gas-phase reaction RuCpMe(CO)2 → RuCp(CO)2 + Me | r2SCAN-D4//PBE0-D3(BJ) (remark: not checked against measurements) | bond dissociation enthalpy at 298 K 216.2 kJ/mol
gas-phase reaction MoO2(OH)2 → MoO2(OH) + OH | CCSD(T)//PBE0-D3(BJ) (remark: not checked against measurements) | bond dissociation enthalpy at 298 K 445.4 kJ/mol
the gas-phase reaction BBr3(AsH3) → BBr3 + AsH3 | ωB97M(2)//PBE0-D3(BJ) (remark: this method missed its lab check) | bond dissociation enthalpy at 298 K 14.3 kJ/mol
gas-phase reaction ScHCl2 → ScCl2 + H | PBE0-D3(BJ) (remark: not checked against measurements) | bond dissociation enthalpy at 298 K 275.8 kJ/mol | reaction entropy ΔS_r (298 K, 1 bar) 105 J/(mol K)